DFT results

- Ba4Pt4In2SnPbGe8 in I4mm: GGA-PBEsol volume 23.1 Å^3/atom
- Tl2HfBr2I4 in C2/m: HSE calculated band gap 3.09 eV
- GaLa3Zn2 in P4/mmm, point defect Ag_Zn, substituted fraction x = 1/8: HSE DOS within ~0.4 eV of EF 0.736 states/eV per atom
- Pb2HgS3 in C2/m: GGA-PBEsol compression modulus 48 GPa
- GeSc2Te4 in R3m: rev-vdW-DF2 formation energy from the elements -0.87 eV per atom
- Ti2GaGe3 in Amm2: PET-OMAD-S (machine-learned potential) (remark: without LO-TO splitting) highest optical phonon frequency at Γ 289 cm⁻¹
- AsMn3 in P21/m, point defect Ge_As, substituted fraction x = 1/8: r²SCAN+rVV10 (remark: doubtful: the run may have ended in a false, metastable or unconverged electronic or spin state) DOS within ~0.4 eV of EF 0.554 states/eV per atom, spin polarisation near the Fermi level -36.40 %, M_tot per cell 26.05 μ_B
- Sr3Zn8Ga3 in P-1, neutral Zn vacancy (6-fold site), 28-atom cell: optB88-vdW DOS within ~0.4 eV of EF 0.448 states/eV per atom
- 6H-perovskite Ba3CaO9Ru2: HSE (remark: not the ground state) formation energy from the elements -2.14 eV per atom
- BPt2Rh in Pmmn, neutral point defect Pt_Rh, pure-element reservoirs, 32-atom supercell: r²SCAN energy of formation 0.07 eV
- AlC2Nb2W in P3m1, neutral point defect V_W (6-fold site), pure-element reservoirs, 48-atom supercell: HSE (remark: doubtful: it includes the strain energy of another functional's geometry) energy of formation 1.78 eV
- SnMoSe3Te in Pm, sheet, 1 layer: HSE12s DOS within ~0.2 eV of EF 0.189 states/eV per atom
- Sr4MoVO8 in Cmmm, neutral O vacancy (next to 1 Mo), 28-atom cell, from the pure elements: GGA-PBEsol (remark: doubtful) energy of formation 5.70 eV
- La2YNi2B2N3 in I4/mmm: GGA-PBEsol compression modulus 168 GPa
- rock-salt AgBr, point defect I_Br, substituted fraction x = 1/16: r²SCAN+D3(BJ)-ATM substitution energy 0.30 eV
- Ag7Cu5Ti4 in P-43m: MACE-MPA-0 (machine-learned potential) formation energy from the elements 0.10 eV per atom